First-principles data

crystal, method, remark, result
AlGaN2(000-1) covered by PtSb, r2SCAN with HSE06 band edges, this method failed its lab check, barrier height Φ_Bn 2.95 eV; barrier height Φ_Bp 1.24 eV
hexagonal BN(0001)/TiN(100) stack, r2SCAN+rVV10, this method missed its lab check, film's through-thickness static dielectric constant κ 3.25